Compound	Symmetry	Functional	Remark	Formation energy from the elements [eV per atom]
orthorhombic Rh8MoTa	Cmmm, No. 65	rMS-RPBEl	doubtful: it includes the strain energy of another functional's geometry	-0.15
CoCuAl2	Cmme	DFT (PBEsol)	-	-0.41
monoclinic Cu6PtNiCo2	Pm, No. 6	DFT (LDA)	doubtful: it includes the strain energy of another functional's geometry	0.06
orthorhombic AuTiHfN	Cmcm, No. 63	DFT (PBEsol)	-	-1.36